Compound	Space group	Case	Functional	Remark	Result
polar orthorhombic (Pca21) HfO2 with Sc on 6.25% of the cation sites and compensating vacancies on 1.56% of the O sites	-	(001) film at 0% biaxial strain, one quasi-random Hf30Sc2O63 cell, single domain, axis 1 the long one and 3 along the polarization as counted from fluorite	r2SCAN+rVV10	not checked against measurements	elastic stiffness constant C11 397 GPa; elastic stiffness constant C22 405 GPa; elastic stiffness constant C33 405 GPa; elastic stiffness constant C23 133 GPa; elastic stiffness constant C13 119 GPa; elastic stiffness constant C12 155 GPa
decomposition of surface-bound CH3NC(CH3)NCH2 to CH3NC(CH3)NCH* and H* on Ru/Si-terminated CsCl-type RuSi (110)	-	-	harmonic transition-state theory on r2SCAN+rVV10//rev-vdW-DF2	the same calculation in rev-vdW-DF2 missed its lab check on barriers	log10 k_fwd (s⁻¹) at 200 °C 7.1; log10 k_fwd (s⁻¹) at 300 °C 8.2; log10 k_fwd (s⁻¹) at 400 °C 8.9; lg(k_rev/s⁻¹) at 300 °C, site-normalised, unit coverages 9.8; log₁₀ of the surface reaction probability per collision from the gas phase at 300 °C 0.0
the reaction NH3* + Br* → NH2* + HBr* on Si-terminated hexagonal MoSi2(10-11)	-	-	harmonic transition-state theory on optB88-vdW//rev-vdW-DF2	the same calculation in rev-vdW-DF2 missed its lab check on barriers; the surface itself rearranges	log10 of the forward rate coefficient in s⁻¹ per surface site at 200 °C, for unit coverages of the reactants -0.2; log10 of the forward rate coefficient in s⁻¹ per surface site at 300 °C, for unit coverages of the reactants 2.1; log10 of the forward rate coefficient in s⁻¹ per surface site at 400 °C, for unit coverages of the reactants 3.7
reaction chain-C6* → CCCCC* + C* on Al/Ir-terminated IrAl(110)	-	chain-C6: a chain of bare carbon atoms	rev-vdW-DF2	-	C–C separation in the transition state of the bond undergoing scission 2.16 Å; abs(ν_imag) at the TS, rigid slab 329 cm⁻¹; net Bader charge on the adsorbate in the activated complex -2.50 e; ZPE(TS) − ZPE(reactant state) -0.06 eV
cubic Y2O3	-	oxygen vacancy (V_O), net spin 1 μB at charge +1 and 0 μB at charge 0	HISS	the host also self-traps holes; such values missed their lab check	vertical emission energy for radiative hole capture at charge state 0 3.99 eV; vertical photoionization energy for hole emission from charge state +1 5.62 eV
bare CoSi2(111), ending in a Si-Co-Si trilayer	-	C atom (bonded to 3 H and O) of intact adsorbed MeOH, coverage 0.91 per nm²	r2SCAN on r2SCAN+rVV10 geometries	-	initial-state Bader charge of C (no core hole) 0.34 e; Bader charge of C with the core hole (hole charge included) -0.71 e; gain in QTAIM electron population of the adsorbate due to the core hole (exaggerates the charge transfer) 0.49
gas-phase dissociative ionization e⁻ + Se(iPr)Cl → SeCl⁺ + iPr + 2 e⁻	-	-	CCSD(T)//ωB97X-D3(BJ)	not checked against measurements	reaction threshold energy from thermochemistry at 0 K 11.93 eV
zinc-blende GaAs	F-43m, No. 216	sulfur at the arsenic position (S_As), with the pure elements as reservoirs	rev-vdW-DF2 with HSE06 band edges	not checked against measurements	defect formation energy at mid-gap -0.25 eV; favored charge state for the Fermi level at the gap center 1 e
otherwise H-covered Si(110)	-	reaction I* + H* → HI(g) (recombinative desorption) at two bonded surface atoms (Si-I and Si-H), 1.25 nm² cell	HSE06-D3(BJ)//r2SCAN+rVV10	r2SCAN+rVV10 missed its lab check on barriers; other bonds change too	ΔE‡_rev (adsorbed products) 0.22 eV; max(E_j − E_i) over all states i and later states j of the reaction path, including the desorbed state 3.29 eV
gaseous ZrCl(OMe)	-	name: chloro(methoxo)zirconium	B2GP-PLYP-D3(BJ)//ωB97X-D3(BJ)	the singlet is spin-contaminated, so the true gap may differ much; a ground state's spin is unsure	electronic energy of the singlet state with respect to the triplet state 0.10 eV
aqueous cleavage of the Si-P bond of SiH2(OH)-PH2 (a cluster model of phosphorus-doped silicon) by HF2⁻	-	3 further explicit waters, etchant at 1 mol/L, associative path	DLPNO-CCSD(T)/CBS//B3LYP-D4 plus ωB97M-V/SMD solvation	this method missed its lab check; no saddle was found, so a constrained structure stands in for it	free energy of the Si–F bond-forming transition state TS1 relative to the isolated reactants at 25 °C 53.5 kJ/mol
isolated neutral Sc–Bi atom pair	-	lowest electronic state found, head-on collision, by centre-of-mass energy	scalar-relativistic MP2	not checked against measurements	closest-approach distance at 300 eV 0.904 Å; closest-approach distance at 1000 eV 0.652 Å; closest-approach distance at 3000 eV 0.4613 Å
non-crystalline Al2O3 carrying 7.2 OH per nm² of surface	-	surface O atom (bonded to H and 3 Al; donating an H bond to O; 2.9 Å below the surface's top heavy atom)	r2SCAN on r2SCAN+rVV10 geometries	one small patch, and a learned potential made the glass; the surface is metastable, as it has a lower form	initial-state Bader charge of O (no core hole) -1.59 e; Bader charge of O with the core hole (hole charge included) -0.94 e
(0001)-oriented wurtzite AlN between shorted (110)-oriented rhodium electrodes	-	8 cation planes thick, fcc Rh strained to fit the film, abrupt single-domain model	TASK on r2SCAN+rVV10 geometries	the same calculation in HSE06 missed its lab check	φ_Bn at the interface where P points from the electrode into the film 4.49 eV; electron SBH at the interface on the head side of the polarization vector 3.36 eV; p-type SBH (polarization away from the interface) 1.49 eV; depth of the valence-band maximum below the electrode Fermi level (P toward the interface) 2.61 eV
gas-phase reaction In(CF3)3 → In(CF3)2 + CF3	-	-	PBE0-D3(BJ)	-	reactant In-C distance to the leaving group 2.219 Å; overall Wiberg-Mayer bond order between the leaving ligand and the rest of the complex 0.76; inverse compliance constant of the breaking bond 168 N/m; q_Bader(LG), reactant (LG = leaving group) -0.44 e; vertical bond dissociation energy, electronic energy only 249 kJ/mol
gaseous Ti(N(CH3)2)2(SiH2Cl)Cl	-	-	ωB97X-D3(BJ)	-	electric dipole moment 3.44 D
amorphous In-Zn-O with In:Zn = 2:1	-	In atom (bonded to 5 O at 2.06 to 2.28 Å), defect-free, quenched sample 1	HSE06 on r2SCAN geometries	such values missed their lab check, which had only other elements; a learned potential made the glass	C_Q(¹¹⁵In) -271 MHz
gas-phase reaction MoO(NMe2)4 → MoO(NMe2)3 + NMe2	-	-	PBE0-D3(BJ)	not checked against measurements	BDE_298 131.3 kJ/mol; reaction entropy at 298 K and 1 bar 201 J/(mol K)
CH2C(CH2)NH2 adsorbed on Ni-terminated δ-Ni2Si(100) (axes b < a < c)	-	-	r2SCAN+rVV10//rev-vdW-DF2	the same calculation in rev-vdW-DF2 missed its lab check	formation energy w.r.t. CH4(g) + NH3(g) + H2(g) 2.09 eV
non-crystalline Si3N4 with 4.3 surface NH2 and 4.3 surface NH per square nanometer	-	reaction MoF6 → MoF5* + F* at a full inhibitor layer of acetic acid (bound by AcOH + NH2* → C2H3O2* + NH3; 4.3 per nm²), 1.16 nm² cell	HSE06-D3(BJ)//r2SCAN+rVV10	not checked against measurements; from a constrained structure, not a true saddle; its edge-sharing tetrahedra may be unusually reactive; its electronic state is in doubt; one patch of a glass that a learned potential made; the slab has a lower form	activation energy from the adsorbed state 0.31 eV
SrHfO3 in its perovskite form	-	(001) film at +1% biaxial strain, space group Pnma, pseudocubic axes a ≤ b, single domain at 0 K and fixed strain	PBEsol	not checked against measurements	smallest principal value of the zero-frequency dielectric tensor 29.6; second-largest eigenvalue of the total (electronic + ionic) dielectric tensor 30.4; largest principal zero-frequency dielectric constant 37.1
reaction CH3C(N)CHO* + O* → CH3C(N)CO* + OH* on the Cu(111) surface	-	-	RPBE//rev-vdW-DF2	-	barrier height from the separately adsorbed reactants 1.02 eV
wurtzite Al0.67Sc0.33N with Si on 4.17% of the cation sites and C on 4.17% of the anion sites	-	stress-free, one quasi-random Al30Sc16Si2C2N46 cell	r2SCAN	-	longitudinal wave velocity along the c axis at constant electric displacement 8.93 km s⁻¹
reaction Al(C2H5)2(EtCp)* → Al(C2H5)(EtCp)* + C2H5* on Al/Co-terminated CoAl(110)	-	-	harmonic transition-state theory on optB88-vdW//rev-vdW-DF2	the same calculation in rev-vdW-DF2 missed its lab check on barriers	log10 k_fwd (s⁻¹) at 200 °C 12.2; log10 k_fwd (s⁻¹) at 300 °C 12.3; log10 k_fwd (s⁻¹) at 400 °C 12.3; log₁₀ of the surface reaction probability per collision from the gas phase at 300 °C 0.0
clean (111) surface of platinum	-	one impact of a neutral 6.8 eV Xe atom, incident at 45° from the normal, on a line that passes 1.61 Å from Pt at the top and 1.20 Å from Pt at the top, slab at 0 K, depths below the host's highest atom, negative above it	r2SCAN molecular dynamics	one trajectory, not a mean	projectile depth at 108.4 fs -2.02 Å; projectile depth at 133.7 fs -1.86 Å; projectile depth at 187.5 fs -2.15 Å; projectile depth at 239.9 fs -2.81 Å; projectile depth at 316.7 fs -3.88 Å; projectile depth at 368.3 fs -4.58 Å
gaseous SiCl(NH2)	-	name: amidochlorosilicon	binary-encounter-Bethe (BEB) theory on Hartree-Fock orbitals with an ωB97M-V threshold	not checked against measurements	total electron-impact ionization cross section Q_ion(70 eV) 8.90 Å²; total electron-impact ionization cross section Q_ion(100 eV) 8.47 Å²; total electron-impact ionization cross section Q_ion(200 eV) 6.51 Å²; total electron-impact ionization cross section Q_ion(500 eV) 3.72 Å²; total electron-impact ionization cross section Q_ion(1000 eV) 2.23 Å²
surface obtained by adding 1.3 H atoms per nm² to bare Ru(0001)	-	recoil ejection of H from the surface, kick along the outward normal to the H atom, which has 3 H-Ru bonds to the surface and is outermost, 0.76 nm² cell at 0 K	r2SCAN molecular dynamics	not checked against measurements	outward kinetic energy of the emitted hydrogen atom far from the surface, estimated for a recoil of 3.067 eV 0.07 eV; outward kinetic energy of the emitted hydrogen atom far from the surface, estimated for a recoil of 4.483 eV 1.49 eV
gas-phase dissociative ionization e⁻ + BH3(OMe2) → BH3⁺ + Me2O + 2 e⁻	-	-	PBE0-D3(BJ)//ωB97X-D3(BJ)	not checked against measurements	reaction threshold energy from thermochemistry at 0 K 12.56 eV
2H-AlN	-	interstitial nitrogen (N_i), charge 0, spin 1/2, about Cs symmetry, nucleus: N with 4 Al at 1.85 to 1.92 Å, 3.72 Å from the atom with the most spin, mean of 2 alike	HSE06	-	¹⁴N isotropic hyperfine coupling constant 3.71 MHz; nitrogen-14 anisotropic hyperfine parameter (A∥ − a)/2 1.14 MHz; ¹⁴N nuclear quadrupole coupling constant -0.65 MHz; nuclear quadrupole coupling asymmetry η 0.32; local spin population from Voronoi analysis 0.019 electrons; PAW-sphere s spin population of the atom 0.001 electrons
reaction Ti(N(CH3)2)2Cl* → Ti(N(CH3)2)2* + Cl* on Al-terminated Al3Ti(110)	-	-	rev-vdW-DF2	this method missed its lab check	activation energy (E_a) relative to the adsorbed reactant state 0.48 eV
B-Ta2O5	-	platinum at the tantalum position (Pt_Ta)	DD-RSH-CAM	-	distance between Pt and its nearest neighbor O in the +3 charge state 1.90 Å; displacement of Pt from the lattice site in charge state +3 0.21 Å; distance between Pt and its nearest neighbor O in the +2 charge state 1.90 Å; displacement of Pt from the lattice site in charge state +2 0.21 Å; distance between Pt and its nearest neighbor O in the +1 charge state 1.91 Å; displacement of Pt from the lattice site in charge state +1 0.20 Å
amorphous InGaZnO4 of low density (4.75 g/cm³)	-	Zn atom (bonded to 4 O; 3.14 Å from the defect) at an O vacancy (charge +2; the missing O was bonded to 1 In, 1 Ga and 2 Zn; nearest metals Zn at 2.0 Å, Ga at 2.1 Å, Zn at 2.1 Å, In at 2.9 Å and Zn at 3.1 Å)	LAK on r2SCAN geometries	such values missed their lab check; a learned potential made the glass	electric quadrupole interaction constant C_Q(⁶⁷Zn) 31.6 MHz